DFT (r2SCAN) gives nickel oxide (Ni7O8) (#225) a highest magnetic moment on any atom of 1.57 Bohr magnetons, a saturation magnetic polarisation J_s of 0.00 T and a lowest energy among non-FM spin configurations, referenced to FM of -168.1 meV per magnetic atom.
hybrid DFT (HSE06) gives AgRhS2 (R-3m) a calculated lowest direct bandgap of 2.13 eV.
DFT (r2SCAN) predicts that lanthanum nickel mercury hydride (LaNiHgH2) (#194) has an E_form of -0.47 eV atom⁻¹.
DFT (PBE) gives Cs3GdI6 (R-3m) a density of 2.94 g/cm3, an energy relative to competing phases of 32 meV per atom and an E_coh per atom of 2.90 eV atom⁻¹.
DFT (PBE) predicts that yttrium thallium nitride (Y3TlN) (#221) has a density of 7.19 g/cm3, an energy relative to competing phases of -97 meV per atom, an E_coh per atom of 4.94 eV atom⁻¹ and an electronic DOS g(E_F) of 0.40 per eV per atom.
DFT (r2SCAN) gives zirconium vanadium arsenide (ZrVAs) (#139) a density of 7.22 g/cm3, an E_coh per atom of 5.38 eV atom⁻¹ and an electronic DOS g(E_F) of 0.57 per eV per atom.
HSEsol predicts that AgI (Fm-3m) has a calculated VBM–CBM gap of 1.56 eV. In the lab, AgI (cubic) shows a band gap of 2.8 eV.
DFT (PBE) predicts that Ti4Os7Si6 (Im-3m) has an atomic volume of 14.5 Å3/atom.
DFT (PBE) predicts that VOF2 (Ima2) has a net magnetic moment μ of 0.00 μ_B/atom.
hybrid DFT (HSE06) predicts that YAuO2 (R-3m) has a net magnetic moment μ of 0.00 μ_B/atom.
DD-r2SCANH with spin-orbit coupling predicts that elpasolite-type Rb2NaAlF6 has a DD-r²SCANH E_g(min. direct) − E_g(fundamental) of 0.00 eV.
DFT (r2SCAN) gives ScMnCoRu (F-43m) an E_form of -0.23 eV atom⁻¹.